Computed values

DFT-r2SCAN predicts that Hf2N2O (space group No. 2) has a total-energy difference E − E(ordered P2/c) of 10.17 meV per atom.
MACE-MPA-0 (machine-learned potential) predicts that Eu2STe (space group No. 123) has a G_VRH of 26.73 GPa, a Young's modulus (Voigt–Reuss–Hill average) of 66.12 GPa, an elastic stiffness constant C11 of 74.67 GPa, an elastic stiffness constant C12 of 34.76 GPa, an elastic stiffness constant C13 of 13.56 GPa and an elastic stiffness constant C33 of 103.6 GPa.